Cu10AlZn3Ga2 in Amm2 / DFT-PBEsol / volume 12.3 Å³ per atom
TiVSi4 in C2/m, (001) surface, 21.2 Å film / DFT-PBEsol / work function 4.33 eV
cubic RhWNb6 in Pm-3, no. 200, molybdenum-for-tungsten substitution (MoW), 1/4 substitution / DFT-r2SCAN / substitution energy -0.05 eV
Ga4AlSb5 in I-4m2 / DFT-r2SCAN / calculated band gap 0.63 eV; vs observed: Al0.2Ga0.8Sb (alloy, F-43m): band gap = 0.94 eV (300 K, cast ingot, p-type 8.6e17 to 2.8e18 cm-3, optical)
tetragonal PtRhScY in P4mm, no. 99, (110) face, 7.0 Å thick film / DFT (LDA) / work function 3.91 eV
chalcopyrite InAgTe2, antimony-for-silver substitution (SbAg), 1/8 substitution / r2SCAN+SOC (remark: doubtful: it includes the strain energy of another functional's geometry) / substitution energy 2.78 eV
Tl3TiOF5 in P1, Sb substituting for Ti, 1 in 4 / DFT-HSE06 (remark: doubtful: two programs disagree under PBEsol) / substitution energy 7.38 eV
monoclinic ZnLiNaO2 in C2/m, no. 12 / r2SCAN+D3(BJ) (remark: doubtful) / hole mass (harmonic mean over directions) 1.049 m_e
orthorhombic IrCoTi in Imma, no. 74 / DFT (LDA) (remark: doubtful: it includes the strain energy of another functional's geometry) / energy of mixing from TiCo2 and TiIr2 in the Fd-3m structure -122.5 meV/atom
orthorhombic ordered Mg0.25Cd0.25Zn0.5Te in Amm2, no. 38, gallium-for-zinc substitution (GaZn), 1/8 substitution / PET-OMat-S (machine-learned potential) / substitution energy 0.76 eV
SrCaZr2O6 in Pmn21 / MS0 (remark: doubtful) / hole mass (harmonic mean over directions) 3.533 m_e
RuRh2 in P-3m1, (11-20) surface, 5.3 Å film / MS-PBEl (remark: doubtful) / density of states within about 0.2 eV of the Fermi level 1.662 states/eV per atom
monoclinic ordered Sb2Se0.5Te2.5 in Cm, no. 8, bromine-for-tellurium substitution (BrTe) (site 3 of 5), 1/15 substitution / HSE06+D3(BJ) / calculated gap between filled and empty levels 0.000 eV
BeO in F-43m, (110) surface, 13.4 Å film / LAK / calculated smallest direct gap 6.522 eV; vs observed: bulk BeO (P63mc): band gap = 10.5 eV (300 K, average over anisotropy)
Nb2Mn3Pd in P63/mmc, Ag substituting for Pd, 1 in 6 / TM (remark: doubtful: the average over energy may be far from the value at the Fermi level itself, and can even change the other way) / density of states within about 0.4 eV of the Fermi level 0.954 states/eV per atom
orthorhombic BPSe4 in P222, no. 16, sulfur-for-selenium substitution (SSe) (site 1 of 2), 1/32 substitution / DD-r2SCANH / calculated widest gap near the Fermi level 2.938 eV / calculated gap between filled and empty levels 2.938 eV
tetragonal Al8Mn4La in I4/mmm, no. 139, neutral antisite aluminum on the manganese sublattice (AlMn), 26-site supercell / DFT-HSE06 (remark: not the ground state) / density of states within about 0.4 eV of the Fermi level 0.335 states/eV per atom / spin polarisation near the Fermi level -32.54 % / net spin moment of the cell 22.35 μB / largest spin moment on one atom 3.614 μB
ScAgP2O7 in C2 / DFT-r2SCAN / calculated widest gap near the Fermi level 3.463 eV / calculated gap between filled and empty levels 3.463 eV
Sn2S3Se in P-1, sheet, 2 layers / HSE06+D3 / calculated band gap 1.98 eV
tetragonal Al3IrLa in I4mm, no. 107 / OFR2 / density of states within about 0.4 eV of the Fermi level 0.590 states/eV per atom
trigonal Co2FeHf3 in P-3m1, no. 164, neutral antisite cobalt on the hafnium sublattice (CoHf) (next to 4 Co and 4 Fe), 36-site supercell / r2SCAN+rVV10 / density of states within about 0.4 eV of the Fermi level 0.467 states/eV per atom / spin polarisation near the Fermi level 30.69 % / net spin moment of the cell 14.24 μB / largest spin moment on one atom 1.995 μB
monoclinic NiPdCo in C2/m, no. 12, (100) face, 10.6 Å thick film / EAM (force field) / surface energy 1.67 J/m²
tetragonal ordered Sr0.75Ca0.25FeO3 in P4/mmm, no. 123 / HISS / largest spin moment on one atom 3.729 μB
tetragonal ordered CaNi2P0.5As1.5 in P-4m2, no. 115, selenium-for-phosphorus substitution (SeP), 1/4 substitution / DFT-r2SCAN / density of states within about 0.4 eV of the Fermi level 0.555 states/eV per atom